Calculated properties

Q³ α-cristobalite SiO2(101) surface (4.9 SiOH nm⁻²), gain peak (mostly the O-H stretch of hydrogen-bonded OH bonded to Si; the lower in wavenumber of 2 such) in the infrared difference spectrum (after less before, reacting groups only, field normal to the surface, 20 cm-1 line width) of the step O-SiMe3* + ZrCp(NMe2)3 → O-Zr(C5H5)(NMe2)2* + SiMe3(NMe2) (earlier: SiMe3(NMe2) binds at O-H and loses NMe2 as HNMe2), lateral cell size 1.6 nm² | r²SCAN+rVV10 (remark: such values missed their lab check in r2SCAN+rVV10; the product may have lower forms) | harmonic frequency ω: 2574 cm-1